First-principles data

## Al5GaPAs5 (Pm, monoclinic), neutral missing As atom (site 2 of 5), 24-atom cell, from the pure elements
PET-MAD-S 1.6 (machine-learned potential) results
formation energy: 4.13 eV